Computed values

Formula, Symmetry, Method, Result
C4H4AgF4N2NbO, "Cmce, orthorhombic", r2SCAN+rVV10, field gradient Vzz (O) 1.51 ×10²¹ V/m²; field gradient's asymmetry (O) 0.59; quadrupole coupling size (O) 0.936 MHz; highest NQR line (O) 0.265 MHz; field gradient Vzz (N) -7.60 ×10²¹ V/m²; field gradient's asymmetry (N) 0.49
C8H15Cl3HgN2, "Cc, monoclinic", r2SCAN+rVV10, "electrons per atom (filled shells, C 2p) 3.0; band centre from the valence band top (filled shells, C 2p) -4.41 eV; electrons per atom (filled shells, Cl 3p) 5.6; band centre from the valence band top (filled shells, Cl 3p) -1.15 eV"
Sc2FeRh5B2, "P4/mbm, tetragonal", r2SCAN meta-GGA, energy of formation -0.81 eV/atom
C30H28N2O4S4, "P-1, triclinic", r2SCAN+rVV10, energy of formation -0.13 eV/atom
Rb5Tl9, P-62m, r2SCAN meta-GGA, "electrons per atom (filled shells, Rb 4p) 6.0; band centre from the Fermi level (filled shells, Rb 4p) -13.21 eV; electrons per atom (filled shells, Tl 6s) 1.5; band centre from the Fermi level (filled shells, Tl 6s) -6.04 eV; electrons per atom (filled shells, Tl 6p) 1.9; band centre from the Fermi level (filled shells, Tl 6p) -2.35 eV"
Ta2Co5AlB2, "P4/mbm, tetragonal", r2SCAN meta-GGA, magnetisation 0.43 T; spin polarisation at Fermi level 79 %
Cd2ZnS3, "Imm2, orthorhombic", r2SCAN meta-GGA, electron density of states mass 0.17 m_e; effective density of conduction states at 300 K 1.8e+18 per cm³; distance to the next conduction band 2.58 eV; hole mass 0.80 m_e; hole density of states mass 1.2 m_e; effective density of valence states at 300 K 3.4e+19 per cm³
Nb6MnAl, "Pm-3, cubic", r2SCAN meta-GGA, bulk modulus 160 GPa
BaNiCuAs2, I-4m2, r2SCAN meta-GGA, reflectance (450 nm) 28 %; reflectance (550 nm) 27 %; reflectance (633 nm) 37 %; reflectance (650 nm) 37 %
Sr2YCo2GaO7, "Ima2, orthorhombic", r2SCAN+U, bulk modulus 112 GPa
MgGaSnS4, "Imma, orthorhombic", r2SCAN meta-GGA, volume 21.2 Å³/atom
Ba2H3Cl, P-3m1, r2SCAN meta-GGA, electron density of states mass 1.4 m_e; effective density of conduction states at 300 K 4.1e+19 per cm³; distance to the next conduction band 1.07 eV; hole mass 0.49 m_e; hole density of states mass 1.1 m_e; effective density of valence states at 300 K 2.7e+19 per cm³
Ag5SF2, "Cm, monoclinic", r2SCAN meta-GGA, permittivity at 633 nm (ε1) 3.8; permittivity at 633 nm (ε2) 9.5
HfFeSi, Pnma, r2SCAN meta-GGA, states at the Fermi level 0.21 per eV per atom
AgBiIn4Se8, "R3m, rhombohedral", r2SCAN+rVV10, states at the Fermi level per eV per atom of its element (Ag 4d) 0.012; states at the Fermi level per eV per atom of its element (Bi 6s) 0.042; states at the Fermi level per eV per atom of its element (Bi 6p) 0.005; states at the Fermi level per eV per atom of its element (In 5s) 0.002; states at the Fermi level per eV per atom of its element (In 5p) 0.002; states at the Fermi level per eV per atom of its element (Se 4p) 0.036
Rb2LiNiF6, I4/mmm, r2SCAN+U, electron density of states mass 7.9 m_e; effective density of conduction states at 300 K 5.5e+20 per cm³; distance to the conduction bottom of the other spin 1.55 eV; hole mass 2.7 m_e; hole density of states mass 1.9 m_e; effective density of valence states at 300 K 6.6e+19 per cm³
Sr2IrN, "P4/mmm, tetragonal", r2SCAN+rVV10, states at the Fermi level per eV per atom of its element (Sr 4d) 0.59; states at the Fermi level per eV per atom of its element (Ir 5d) 0.37; states at the Fermi level per eV per atom of its element (N 2p) 0.19
YPd5In2, "I4/mmm, tetragonal", r2SCAN meta-GGA, states at the Fermi level 0.28 per eV per atom
NaCa2YBr8, "P2/m, monoclinic", HSE06 hybrid DFT, theoretical least direct gap 5.24 eV; theoretical band gap with spin-orbit coupling 5.13 eV
BaBiSb, P21/m, r2SCAN+rVV10, field gradient Vzz (Ba) 3.30 ×10²¹ V/m²; field gradient's asymmetry (Ba) 0.09; quadrupole coupling size (Ba) 18.8 MHz; highest NQR line (Ba) 9.42 MHz; field gradient Vzz (Bi) -90.2 ×10²¹ V/m²; field gradient's asymmetry (Bi) 0.22
CsSeF6, "R-3m, rhombohedral", r2SCAN meta-GGA, electron mass (in the ab plane) 4.3 m_e
Zn2BrCl3, "Pmm2, orthorhombic", r2SCAN+rVV10 shifted to the HSE06 gap, onset of direct absorption at 1 per μm 4.96 eV; theoretical onset above band gap 0.56 eV; onset of direct absorption at 10 per μm 5.96 eV; direct absorption at 589 nm 0.00 per μm; efficiency of an ideal solar cell 0.5 μm thick by direct absorption 0.0 %
BaRh, Cmcm, r2SCAN meta-GGA, mean Bader basin volume (Ba) 30.1 Å³; mean Bader basin volume (Rh) 30.8 Å³
Ba5BiAt5, "C2/m, monoclinic", r2SCAN+rVV10, mean Bader basin volume (Ba) 32.0 Å³; mean Bader basin volume (Bi) 63.4 Å³; mean Bader basin volume (At) 60.5 Å³
TlGdSeS, R3m, r2SCAN+rVV10, largest spin moment within a sphere 6.97 μB
Rb3LiNp3S8, "R-3m, rhombohedral", r2SCAN+rVV10, largest spin moment within a sphere 2.92 μB
NaLi2Bi3S6, "C2/m, monoclinic", r2SCAN meta-GGA, field gradient Vzz (Na) 0.27 ×10²¹ V/m²; field gradient's asymmetry (Na) 0.23; quadrupole coupling size (Na) 0.684 MHz; highest NQR line (Na) 0.345 MHz; field gradient Vzz (Li) -0.027 ×10²¹ V/m²; field gradient's asymmetry (Li) 0.59
SrYPd4In2, "P-6m2, hexagonal", r2SCAN meta-GGA, interband ε2 (3 eV) 7.3; interband ε2 (5 eV) 4.6
Fr5ReO6, C2/m, r2SCAN meta-GGA, mean Bader basin volume (Fr) 36.3 Å³; mean Bader basin volume (Re) 8.9 Å³; mean Bader basin volume (O) 15.2 Å³
CsKSnI4, "I4mm, tetragonal", r2SCAN+rVV10, mean Bader basin volume (Cs) 43.0 Å³; mean Bader basin volume (K) 26.7 Å³; mean Bader basin volume (Sn) 23.3 Å³; mean Bader basin volume (I) 56.8 Å³
Mg2MoRh5B2, "P4/mbm, tetragonal", r2SCAN meta-GGA, absorption of a small sphere in water (400 to 700 nm) 11 μm²/μm³; absorption of a small sphere in water (700 to 1350 nm) 5.3 μm²/μm³
Pd2Cu2Sb, "R-3m, rhombohedral", r2SCAN meta-GGA, colour CIELAB (L*) 74; colour CIELAB (a*) 8; colour CIELAB (b*) 8; colour CIELAB (C*) 11